According to optB88-vdW, Ca substituting for Ta (Ca_Ta) in 2H-tantalum(IV) selenide (1 in 8) (remark: doubtful: it includes the strain energy of another functional's geometry) has an energy of substitution of 0.4 eV.

At the OFR2 level, a neutral vacancy on the Rb sublattice (V_Rb) in ordered Rb₀.₅K₀.₅SbS₂ in No. 5 (32-atom cell, from the pure elements) (remark: doubtful: it includes the strain energy of another functional's geometry) shows a formation energy of 3.4 eV.